When As2CoRh (space group P21/m) is calculated with r²SCAN-L (remark: doubtful: it includes the strain energy of another functional's geometry), the enthalpy of formation is -0.32 eV per atom.

When CSi3Sn2 (space group Cm) is calculated with r²SCAN, the enthalpy of formation is 0.27 eV per atom.

We ran HSE06 on Cu2GaLaSn (space group P4/nmm) (remark: doubtful: it includes the strain energy of another functional's geometry) and found that its enthalpy of formation is -0.54 eV per atom.

When a neutral Bi_Ca center in Bi6CaSr (space group P4/mmm) (32-atom simulation cell) is calculated with r²SCAN+SOC (remark: doubtful), the density of states N(E) averaged over approximately EF ± 0.4 eV is 0.576 states/eV per atom.

When VWIr2 (space group Imma) is calculated with BEEF-vdW, the enthalpy of formation is -0.32 eV per atom.

When a neutral Y vacancy (next to 4 Se and 2 Te) in Y2TeSe (space group P4mm) (32-atom cell, from the pure elements) is calculated with PET-OMAD-S (machine-learned potential) (remark: doubtful), the defect formation enthalpy ΔHf is 0.95 eV.

When As3S6Sc (space group P21/m) is calculated with r²SCAN+D3(BJ), the cell length a is 10.90 angstrom, the cell parameter along the b axis is 3.527 angstrom and the c is 11.36 angstrom.

We ran PBEsol on Co5Fe2Ti (space group I4/mmm) and found that its density of states N(E) averaged over approximately EF ± 0.4 eV is 1.034 states/eV per atom, its degree of spin polarisation around EF is -61.41 % and its maximum atom-resolved spin moment is 2.667 Bohr magnetons.